Calculated properties

Calculations on Lu8O8H7F [#160] with r2SCAN+rVV10 yield a formation energy of -2.71 eV/atom.
Calculations on Cu3AsTe4 [#31] with PET-OMat-S (machine-learned potential) yield a formation energy of -0.04 eV/atom.
Calculations on TiZn3 [#194] with PET-OMAD-S (machine-learned potential) yield a formation energy of -0.24 eV/atom.
Calculations on V4Pd3AuNi16 [P-43m] with DFT-r2SCAN yield a formation energy of -0.08 eV/atom.
Calculations on CsKIn2F6 [R3] with DFT-HSE06 yield a formation energy of -2.58 eV/atom.
With DFT-PBEsol, we obtain for Pd4BiAs3 [#44] a formation energy of -0.35 eV/atom.
With DFT-PBEsol, we obtain for YSc4Hf [#38] a formation energy of 0.03 eV/atom.
Calculations on Cs2Rb4Au6Sb3As [#6] with N12 yield a formation energy of -0.39 eV/atom.
Calculations on YSc2Hf3C3N3 [#8] with DFT-r2SCAN yield a formation energy of -1.55 eV/atom.
Calculations on Cr4Cu2CN [#25] with PET-OMat-S (machine-learned potential) yield a formation energy of -0.03 eV/atom.
Calculations on VPd6Cu2 [#12] with DFT-PBEsol yield a formation energy of -0.15 eV/atom.
Calculations on Y3MnAl3Ge2 [#189] with DFT-HSE06 (remark: not the ground state; doubtful: it includes the strain energy of another functional's geometry) yield a formation energy of -0.68 eV/atom.
Calculations on TiTa [#129] with DFT-HSE06 (remark: doubtful: it includes the strain energy of another functional's geometry) yield a formation energy of 0.12 eV/atom.
With PET-OMat-S (machine-learned potential), we obtain for Ag6Cu [Immm] a formation energy of 0.04 eV/atom.
Calculations on Pb2HfZrO6 [#148] with DFT-HSE06 yield a formation energy of -2.62 eV/atom.
Calculations on cubic zirconium pyrovanadate [#205] with SCAN+rVV10 (remark: doubtful: it includes the strain energy of another functional's geometry) yield a formation energy of -2.96 eV/atom.
With DFT-r2SCAN, we obtain for Ta11TiSn2Pb2 [#5] a formation energy of 0.04 eV/atom.
Calculations on VGa3 [#139] with WC (remark: doubtful: it includes the strain energy of another functional's geometry) yield a formation energy of -0.21 eV/atom.
With DFT (LDA), we obtain for Zr2MoGe2 [#127] (remark: doubtful: it includes the strain energy of another functional's geometry) a formation energy of -0.71 eV/atom.
With DFT (LDA), we obtain for Ti12Al6C5N [#162] (remark: doubtful: it includes the strain energy of another functional's geometry) a formation energy of -0.92 eV/atom.
With mBEEF, we obtain for Pd2AgSb [Fm-3m] (remark: doubtful: it includes the strain energy of another functional's geometry) a formation energy of -0.36 eV/atom.
Calculations on PbTe2 [#58] with SCAN (remark: doubtful: it includes the strain energy of another functional's geometry) yield a formation energy of -0.18 eV/atom.
With LAK, we obtain for HfZr2SeSTe4 [Cm] (remark: doubtful: it includes the strain energy of another functional's geometry) a formation energy of -1.14 eV/atom.
Calculations on Cs2Na2MgCd3Sb4 [#8] with DFT-PBEsol yield a formation energy of -0.39 eV/atom.
With DFT (LDA), we obtain for CoNi [#187] (remark: doubtful: it includes the strain energy of another functional's geometry) a formation energy of 0.01 eV/atom.
With PET-OMat-S (machine-learned potential), we obtain for Sc3CoAu2 [P4/mmm] a formation energy of -0.66 eV/atom.
With WC, we obtain for CaZrSi2O7 [#5] (remark: doubtful: it includes the strain energy of another functional's geometry) a formation energy of -3.13 eV/atom.
Calculations on Ba2Sr4N3H3 [#12] with DFT-r2SCAN yield a formation energy of -0.70 eV/atom.
With DFT-r2SCAN, we obtain for W4Mn [I4/m] a formation energy of 0.14 eV/atom.
Calculations on PbCdSn2TeSe3 [#47] with DFT-PBEsol yield a formation energy of -0.42 eV/atom.
Calculations on Ni10As2Te3Se [#38] with rev-vdW-DF2 yield a formation energy of -0.21 eV/atom.
With r2SCAN+SOC, we obtain for ordered W0.75Mo0.25 [#129] (remark: doubtful: it includes the strain energy of another functional's geometry) a formation energy of 0.01 eV/atom.